At the r²SCAN+rVV10 level, monoclinic AlNbO4 [C2/m] shows a formation energy of -3.13 eV atom⁻¹.
At the DFT-HSE06 level, Ag3F18Lu5 [P-6, #174] shows a formation energy of -3.49 eV atom⁻¹.